Within r²SCAN, rhombohedral Cu3Li2KP2 (R-3m, no. 166) is found to have a net magnetic moment μ of 0.0 μ_B/atom.